First-principles data

silica (SiO2) (space group P3_121, No. 152), biaxially strained by +3.6% in the (0001) plane, cell otherwise fixed by r2SCAN → strain energy E_s 8.758 meV per atom, mean in-plane normal stress in the tension-positive convention 2.836 GPa
Mo6SnS8 (space group R-3), -1.6% uniaxial strain along [0001] by PBEsol → strain energy E_s 2.740 meV per atom, applied uniaxial stress (σ > 0 for tension) -2.945 GPa
SnSi3Ge4 (space group Amm2, No. 38), ε_biax = -1.2% in the (010) plane by GFN1-xTB (tight binding) → strain energy E_s 2.717 meV per atom, mean in-plane normal stress in the tension-positive convention -1.502 GPa
MnFeNi2 intermetallic (space group Pmmm, No. 47), ε_biax = -2% in the (100) plane by PET-OMat-S (machine-learned potential) → strain energy E_s 8.057 meV per atom, mean in-plane normal stress in the tension-positive convention -5.441 GPa